formula, space group, theory, result
CdHgZn3S5, "Imm2, #44", PET-OMAD-S (machine-learned potential), Voigt–Reuss–Hill shear modulus 25.47 GPa; Young's modulus (Voigt–Reuss–Hill average) 68.03 GPa; Poisson's ratio (Hill) 0.335; longitudinal sound velocity vl (polycrystalline) 4.447 km s⁻¹; transverse sound velocity vt of the polycrystalline aggregate 2.213 km s⁻¹; θD^el 266.4 K
AgCuIn2Se4, "I-42m, #121", PBEsol, Voigt–Reuss–Hill shear modulus 18.24 GPa; Young's modulus (Voigt–Reuss–Hill average) 49.61 GPa; single-crystal elastic constant C11 73.90 GPa; single-crystal elastic constant C12 52.87 GPa; single-crystal elastic constant C13 51.34 GPa; single-crystal elastic constant C33 71.74 GPa
La2Rh3Ni, "R-3m, #166", MACE-MPA-0 (machine-learned potential), Voigt–Reuss–Hill shear modulus 32.88 GPa; Young's modulus (Voigt–Reuss–Hill average) 90.53 GPa; single-crystal elastic constant C11 173.1 GPa; single-crystal elastic constant C12 99.24 GPa; single-crystal elastic constant C13 92.44 GPa; single-crystal elastic constant C33 185.2 GPa
CdHgZn2S4, P3m1, PET-OMAD-S+D3(BJ) (machine-learned potential), Voigt–Reuss–Hill shear modulus 21.17 GPa; Young's modulus (Voigt–Reuss–Hill average) 57.71 GPa; single-crystal elastic constant C11 93.56 GPa; single-crystal elastic constant C12 54.39 GPa; single-crystal elastic constant C13 52.58 GPa; single-crystal elastic constant C33 132.9 GPa